Relaxed structures from a DFT study of Co on C's site in C (Fd-3m)

They can include metastable forms, forms that only their symmetry keeps from distorting, and reference structures, such as a clean host or a free molecule. Many lattices were held, and may come from another functional. Learned potentials proposed many of the starting structures, and made any amorphous part.

A supercell with the defect (215 C and 1 Co atoms, charge +1), relaxed in r2SCAN:
216
Lattice="0 0 10.6793 0 -10.6793 0 10.6793 0 0" pbc="T T T"
C 4.116 -6.786 0.334
C 2.11 -4.78 0.329
C 0.443 -10.237 0.444
C 4.006 -10.238 0.443
C 7.569 -10.239 0.444
C 2.226 -8.465 0.445
C 5.806 -8.476 0.44
C 9.342 -8.457 0.444
C 0.435 -6.674 0.446
C 7.568 -6.676 0.443
C 5.795 -4.896 0.445
C 9.341 -4.893 0.443
C 0.423 -3.093 0.44
C 4.004 -3.105 0.446
C 7.567 -3.112 0.444
C 2.224 -1.332 0.443
C 5.787 -1.333 0.444
C 9.34 -1.331 0.444
C 6.684 -9.354 1.335
C 10.225 -9.354 1.335
C 3.115 -9.35 1.335
C 1.312 -7.588 1.337
C 4.918 -7.588 1.332
C 8.454 -7.566 1.335
Co 3.111 -5.781 1.338
C 6.68 -5.785 1.335
C 10.229 -5.785 1.335
C 1.311 -3.981 1.331
C 4.918 -3.982 1.337
C 8.454 -4.003 1.335
C 3.115 -2.219 1.335
C 6.684 -2.215 1.335
C 10.225 -2.215 1.335
C 1.333 -0.445 1.335
C 4.897 -0.445 1.335
C 8.454 -0.445 1.334
C 2.224 -10.238 2.226
C 5.787 -10.237 2.225
C 9.34 -10.239 2.226
C 0.423 -8.477 2.231
C 4.005 -8.465 2.224
C 7.567 -8.457 2.225
C 5.795 -6.674 2.224
C 9.341 -6.676 2.226
C 0.435 -4.896 2.224
C 7.568 -4.893 2.226
C 2.226 -3.105 2.224
C 5.807 -3.093 2.231
C 9.342 -3.112 2.225
C 0.442 -1.333 2.225
C 4.006 -1.332 2.226
C 7.569 -1.331 2.226
C 2.111 -6.79 2.339
C 4.121 -4.781 2.339
C 1.33 -9.354 3.12
C 4.896 -9.348 3.116
C 8.453 -9.346 3.116
C 3.112 -7.588 3.138
C 6.678 -7.566 3.116
C 10.225 -7.569 3.12
C 1.311 -5.788 3.139
C 4.918 -5.782 3.138
C 8.454 -5.785 3.117
C 3.119 -3.981 3.139
C 6.684 -4 3.119
C 10.231 -4.003 3.116
C 1.334 -2.222 3.116
C 4.899 -2.216 3.12
C 8.456 -2.223 3.116
C 3.115 -0.445 3.117
C 6.677 -0.444 3.116
C 10.232 -0.446 3.116
C 0.442 -10.239 4.008
C 4.005 -10.237 4.007
C 7.565 -10.234 4.006
C 2.219 -8.477 4.027
C 5.785 -8.455 4.005
C 9.34 -8.458 4.008
C 0.423 -6.68 4.027
C 4.004 -6.674 4.015
C 7.567 -6.675 4.007
C 2.226 -4.896 4.015
C 5.807 -4.889 4.027
C 9.342 -4.895 4.007
C 0.445 -3.115 4.005
C 4.01 -3.093 4.027
C 7.569 -3.111 4.008
C 2.225 -1.333 4.007
C 5.788 -1.33 4.008
C 9.345 -1.335 4.006
C 3.115 -9.354 4.904
C 6.675 -9.345 4.895
C 10.232 -9.346 4.897
C 1.33 -7.569 4.904
C 4.896 -7.566 4.898
C 8.453 -7.566 4.897
C 3.115 -5.785 4.9
C 6.684 -5.785 4.904
C 10.225 -5.785 4.904
C 1.333 -4.003 4.898
C 4.899 -4 4.904
C 8.456 -4.003 4.897
C 3.115 -2.215 4.904
C 6.676 -2.223 4.897
C 10.234 -2.224 4.895
C 1.333 -0.446 4.897
C 4.896 -0.444 4.897
C 8.454 -0.445 4.896
C 2.224 -10.239 5.789
C 5.786 -10.234 5.785
C 9.344 -10.235 5.785
C 0.442 -8.458 5.789
C 4.005 -8.457 5.787
C 7.565 -8.456 5.785
C 2.224 -6.676 5.788
C 5.787 -6.675 5.787
C 9.34 -6.675 5.789
C 0.442 -4.895 5.787
C 4.006 -4.893 5.788
C 7.569 -4.893 5.789
C 2.225 -3.112 5.787
C 5.788 -3.111 5.789
C 9.345 -3.114 5.784
C 0.444 -1.335 5.784
C 4.006 -1.331 5.789
C 7.565 -1.334 5.785
C 1.333 -9.346 6.676
C 4.896 -9.346 6.674
C 8.454 -9.345 6.675
C 3.115 -7.566 6.675
C 6.677 -7.566 6.674
C 10.232 -7.566 6.676
C 1.333 -5.785 6.675
C 4.897 -5.785 6.675
C 8.454 -5.785 6.675
C 3.115 -4.003 6.675
C 6.677 -4.003 6.676
C 10.232 -4.003 6.673
C 1.333 -2.223 6.673
C 4.896 -2.223 6.676
C 8.454 -2.224 6.675
C 3.115 -0.445 6.675
C 6.675 -0.445 6.675
C 10.233 -0.445 6.675
C 0.444 -10.234 7.564
C 4.006 -10.239 7.56
C 7.565 -10.235 7.564
C 2.225 -8.457 7.562
C 5.788 -8.458 7.56
C 9.344 -8.456 7.565
C 0.443 -6.675 7.562
C 4.006 -6.676 7.561
C 7.569 -6.675 7.56
C 2.224 -4.893 7.561
C 5.787 -4.895 7.562
C 9.34 -4.893 7.56
C 0.442 -3.111 7.56
C 4.005 -3.112 7.562
C 7.565 -3.114 7.565
C 2.224 -1.331 7.56
C 5.786 -1.335 7.565
C 9.344 -1.334 7.564
C 3.115 -9.354 8.445
C 4.899 -7.569 8.446
C 3.115 -5.785 8.449
C 6.684 -5.785 8.445
C 10.225 -5.785 8.445
C 1.33 -4 8.445
C 3.115 -2.215 8.445
C 6.676 -9.346 8.453
C 10.234 -9.345 8.454
C 1.334 -7.566 8.451
C 8.455 -7.566 8.452
C 4.896 -4.003 8.451
C 8.453 -4.003 8.452
C 6.675 -2.224 8.454
C 10.232 -2.223 8.453
C 1.333 -0.444 8.452
C 4.896 -0.446 8.452
C 8.454 -0.445 8.454
C 2.225 -10.237 9.342
C 5.788 -10.239 9.341
C 9.345 -10.234 9.343
C 0.445 -8.455 9.344
C 4.01 -8.476 9.323
C 7.569 -8.458 9.341
C 2.226 -6.674 9.334
C 5.806 -6.68 9.323
C 9.342 -6.675 9.342
C 0.423 -4.889 9.322
C 4.004 -4.896 9.334
C 7.567 -4.895 9.342
C 2.219 -3.093 9.322
C 5.785 -3.115 9.344
C 9.34 -3.111 9.341
C 0.442 -1.33 9.341
C 4.005 -1.333 9.342
C 7.565 -1.335 9.343
C 4.899 -9.353 10.23
C 1.334 -9.348 10.233
C 8.455 -9.346 10.233
C 3.118 -7.588 10.211
C 6.683 -7.569 10.23
C 10.231 -7.566 10.233
C 1.312 -5.782 10.211
C 4.918 -5.788 10.211
C 8.454 -5.785 10.233
C 3.112 -3.981 10.211
C 6.678 -4.003 10.233
C 10.225 -4 10.23
C 1.33 -2.216 10.23
C 4.896 -2.222 10.233
C 8.453 -2.223 10.233
C 3.115 -0.445 10.233
C 6.677 -0.446 10.233
C 10.232 -0.444 10.233
